First-principles data

Compound & Symmetry & Theory & Net moment [μB/atom] \\
\hline
GaAl3N4 & P63mc & HSE06 hybrid DFT & 0.00 \\
Ni$_4$LiH$_5$ & #87 & r2SCAN meta-GGA & 0.00 \\